gaseous SnMe3(SiCl3), name: trimethyl(trichlorosilyl)tin by binary-encounter-Bethe (BEB) theory on Hartree-Fock orbitals with an ωB97M-V threshold (remark: not checked against measurements) → electron-impact ionisation rate coefficient for Maxwellian electrons at kT = 2 eV 4.9e-16 m³/s, electron-impact ionisation rate coefficient for Maxwellian electrons at kT = 3 eV 4.3e-15 m³/s, electron-impact ionisation rate coefficient for Maxwellian electrons at kT = 5 eV 3e-14 m³/s, electron-impact ionisation rate coefficient for Maxwellian electrons at kT = 10 eV 1.7e-13 m³/s
gas-phase reaction Al(tBu)3 + NH3 → Al(tBu)2(NH2) + isobutane by r2SCAN-D4//PBE0-D3(BJ) (remark: not checked against measurements) → heat of reaction at 298 K (ΔH, negative if exothermic) -135.1 kJ/mol
InGaZnO4 in the amorphous phase, O atom (neighbours Ga at 2.00 Å (which has 4 O), Zn at 2.08 Å (4 O), In at 2.09 Å (4 O), Zn at 2.14 Å (4 O); 3.72 Å from the defect) at interstitial H (charge -1; as H on metal; nearest metals Zn at 1.6 Å, Ga at 1.9 Å, Zn at 2.7 Å, Zn at 3.0 Å and Zn at 3.6 Å) by LAK on r2SCAN geometries (remark: such values missed their lab check; a learned potential made the glass; usually not the lowest form at this charge) → C_Q (e²qQ/h) of ¹⁷O -2.53 MHz, electric field gradient asymmetry parameter 0.70
w-ZnO(10-10) (wurtzite) following HBr adsorption on the clean surface to θ = 6.0 nm⁻², 1.34 nm² surface cell by HSE06//r2SCAN+rVV10 (remark: a rebuilt layer, which a real surface needn't reach) → ΔE_vac vs. the unmodified surface (referenced to the potential deep in the slab) 1.67 eV
WSi2, [3-31] step on the (110) surface, C11b structure, unreconstructed, one layer high, from the vicinal (3 2 -3) surface with terraces 5.7 Å wide by r2SCAN+rVV10 on rescaled PBEsol geometries (remark: this method missed its lab check) → step energy per repeat unit along the edge 1170 meV, step formation energy β per unit length 149.1 meV/Å
Te-substitutional Au in freestanding ML 2H-MoTe2 by HSE06 (remark: such sites, shapes and spins missed their lab check) → total spin magnetisation (q = +1) 0.0 μ_B, nearest-neighbour Au–Mo distance in charge state +1 2.75 Å, Bader net charge on gold in charge state +1 -0.36 e, total spin magnetisation (q = 0) 1 μ_B, nearest-neighbour Au–Mo distance in charge state 0 2.73 Å, Bader net charge on gold in charge state 0 -0.40 e
a free-standing (001) film of 7 cation layers cut from rutile (P42/mnm) TiO2, bare by r2SCAN+rVV10 (remark: this method missed its lab check) → deviation of the cation interplanar spacing d_1,2 from its bulk value (planes indexed from the surface, averaged over the two film surfaces) -35.9 %, deviation of the cation interplanar spacing d_2,3 from its bulk value (planes indexed from the surface, averaged over the two film surfaces) 25.2 %, deviation of the cation interplanar spacing d_3,4 from its bulk value (planes indexed from the surface, averaged over the two film surfaces) -5.3 %
cassiterite (SnO2), erbium dopant on a tin site, charge state -1 by PBEsol → Er–O interatomic distance (2 closest O neighbours) 2.16 Å, Er–O stretching force constant for the 2 nearest O neighbors 6.1 eV/Å², Er–O distance (3rd to 6th nearest O atoms) 2.19 Å, Er–O bond-stretching force constant k (3rd–6th closest O atoms) 5.7 eV/Å²
SiOCH, modeled as methylated amorphous SiO2 with 2.8 Si-CH3 and 1.4 OH per nm², Si2Cl6 adsorbed, 1.45 nm² supercell, gas pressure 10 Pa by transition-state theory on ωB97M-V//r2SCAN+rVV10 (remark: not checked against measurements; one patch of a glass that a learned potential made; the slab may have a lower form) → log₁₀ of the equilibrium fractional surface coverage of the undissociated molecule at 250 °C, reactions excluded -8.0
tetragonal (P42/nmc) ZrO2 with Zn on 3.12% of the cation sites and Mo on 3.12% of the cation sites, stress-free, one quasi-random Zr30ZnMoO64 cell by HSE06 (remark: not checked against measurements) → average ion-clamped dielectric constant ε∞ 4.75
aqueous [Ti(C4H3O5)(OH)(H2O)2], octahedral, singlet, ligand bound by 1 alcohol O and 2 carboxyl O; ligand, in any protonation state: L-malate by ωB97M-V/SMD//B3LYP-D4 with 12 explicit outer waters → combined IAO charge of all outer-sphere H2O molecules 0.12 e
β-Si3N4(0001) with 6.0 NH2/nm² and 6.0 NH/nm², band of the N-H stretch of hydrogen-bonded NH bonded to two Si (mixed with the N-H stretch of weakly hydrogen-bonded NH bonded to two Si; one mode per cell) at the reacting site after the step Mo(CO)6 → Mo(CO)5* + CO, cell area 1.5 nm² by rev-vdW-DF2 (remark: such values missed their lab check in r2SCAN+rVV10; the product may have lower forms) → ν̃_harm 3326 cm⁻¹
the reactant complex of the gas-phase reaction HfCl4 + Si(NH2)4 → Hf(NH2)Cl3 + SiCl(NH2)3, singlet; second reactant: a molecular model of an amino group; surface modeled: silicon nitride by PW6B95-D3(BJ)//ωB97X-D3(BJ) (remark: not checked against measurements) → ΔH(298 K) relative to separated reactants -157.5 kJ/mol
an O vacancy with added 2 H near the interface of amorphous HfO2 on amorphous In2O3, 0.6 Å into the amorphous In2O3 from interface 1 by TASK (remark: one site in one model; shallow levels aren't counted; the passivant doesn't stay bonded at the defect; includes a wider rearrangement of the stack) → stable charge state q for any EF in the a-In2O3 gap 4 e
NiCl2(s) (R-3m), etch reaction NiCl2(s) + HNMe2(g) → NiCl(NMe2)(g) + HCl(g) by HSE06-D3(BJ)//r2SCAN+rVV10 (remark: only r2SCAN+rVV10 has a lab check's verdict) → total reaction energy per atom removed 3.34 eV
the reaction SiF2I2* → SiFI2* + F* on Si-terminated C54-TiSi2(111) by harmonic transition-state theory on RPBE//rev-vdW-DF2 (remark: a lower path, on which other bonds change too, may exist; only an estimate, as no saddle converged; the reactant is unbound in this method, so this means little) → log10 of the forward rate constant in s⁻¹ at 200 °C 1.7, log10 of the forward rate constant in s⁻¹ at 300 °C 3.7, log10 of the forward rate constant in s⁻¹ at 400 °C 5.1
the reaction WO2Cl2* → WOCl2* + O* on W(110) by harmonic transition-state theory on RPBE//rev-vdW-DF2 (remark: the saddle has no imaginary mode on a rigid slab; it probably has a faster way to split; further bonds break past the saddle) → 300 °C reverse rate constant per site at unit coverages, log10(k/s⁻¹) 4.4, log10 γ at 300 °C, γ = reaction probability per gas-surface collision 0.0
amorphous Si2N2O surface model with NH2, OH and NH groups at respective areal densities of 1.7, 3.4 and 3.4 nm⁻², reaction O-H* + Ge2H6 → O-GeH2(GeH3)* + H2, 1.18 nm² supercell, gas pressure 10 Pa by transition-state theory on optB88-vdW//r2SCAN+rVV10 (remark: r2SCAN+rVV10 missed its lab check on sticking probabilities; its edge-sharing tetrahedra may be unusually reactive; one patch of a glass that a learned potential made; the slab has a lower form; with estimated vibrations) → log10 of the net rate per site in s⁻¹ at 150 °C, for this reaction in the absence of competing ones -13.7, log10 of the net rate per site in s⁻¹ at 250 °C, for this reaction in the absence of competing ones -11.3, log10 of the net rate per site in s⁻¹ at 350 °C, for this reaction in the absence of competing ones -9.6, log10 of the net rate per site in s⁻¹ at 450 °C, for this reaction in the absence of competing ones -8.3
aqueous oxidation of the Si-H bond of Si(NH2)3-H (a cluster model of hydrogen-rich nitride or polysilazane) by HO2⁻, extra explicit H2O: 3, etchant: 1 mol/L, reaction type: multistep oxidation by ωB97M-V/C-PCM//B3LYP-D4 (remark: this method missed its lab check) → G_rel of the reactant complex (RC) at 25 °C, with the infinitely separated reactants set to zero 26.8 kJ/mol, Gibbs free energy of the first transition state (Si-O bond formation) relative to the separated reactants at 25 °C 40.1 kJ/mol, Gibbs free energy of the intermediate (adduct) relative to the separated reactants at 25 °C 22.3 kJ/mol, free energy of the product complex with respect to the isolated reactants at 25 °C -430.3 kJ/mol
Si, copper–zinc complex (Cu_i–Zn_Si), charge +1, spin 1, about C3v symmetry, nucleus: Si with 3 Si at 2.35 Å, 1 Zn at 2.55 Å and 1 Cu at 2.58 Å, with the most spin, mean of 3 alike by r2SCAN on HSE06 geometries (remark: the ground state is unsure; probably depends on the cell's size) → Voronoi spin population of the atom 0.166 electrons
dangling bond on twofold Hf-coordinated O with H added near the interface between amorphous HfO2 and a WSe2 monolayer, 1.4 Å from interface 2 on the amorphous HfO2 side by HSE06+D3(BJ) (remark: one site in one model; a lower structure may be missing; not checked against measurements) → binding energy (positive if bound) relative to interstitial H 5.3 Å into the amorphous HfO2 (Fermi level at the VBM of monolayer WSe2) 0.76 eV, binding energy (positive if bound) relative to interstitial H 5.3 Å into the amorphous HfO2 (Fermi level at mid-gap of monolayer WSe2) 0.76 eV, binding energy (positive if bound) relative to interstitial H 5.3 Å into the amorphous HfO2 (Fermi level at the CBM of monolayer WSe2) 0.33 eV
C at the Σ17 (530)[001] STGB in bcc Mo, solute coverage of one atom per 0.87 nm² by r2SCAN (remark: not checked against measurements) → solute energy at the most stable free-surface site on either side of the fracture, relative to interstitial solution in bulk Mo (negative = segregates) -2.59 eV
the gas-phase reaction RuO4 + SiH(OSiH3)3 → RuH(O)3(OSi(OSiH3)3), second reactant: a molecular model of a hydride; surface modeled: silica by ωB97M-V//ωB97X-D3(BJ) → Eckart tunneling correction factor for the highest transition state at 100 °C 1, Eckart tunneling correction factor for the highest transition state at 200 °C 1, Eckart tunneling correction factor for the highest transition state at 300 °C 1, Eckart tunneling correction factor for the highest transition state at 400 °C 1
reactant complex of the gas-phase reaction HfCpCl3 + HOSiH2OSiH2OH → Hf(OSiH2OSiH2OH)CpCl2 + HCl, singlet; second reactant: a molecular model of a pair of neighbouring silanols; surface modeled: silica by ωB97X-D3(BJ) → interatomic distance R(Hf-Cl) for the bond cleaved during the reaction 2.51 Å, Hf-Cl MBO (bond broken on reaction) 0.84, interatomic distance R(H-O) for the bond cleaved during the reaction 0.97 Å, H-O MBO (bond broken on reaction) 0.87, Hf-O bond distance (bond that forms during the reaction) 2.37 Å, Mayer bond order of the Hf–O bond formed in the reaction 0.35